At the rev-vdW-DF2 level, adsorbed CCHC(CC)CHCHCC on Ru(0001) with preadsorbed O at 7.9 atoms/nm² (slab area 1.02 × 10⁻¹⁴ cm² per cell) shows a d(C_ads–Ru_surf), shortest of 1.94 angstrom and a r_max(C–C), adsorbate-internal bonds of 1.48 angstrom.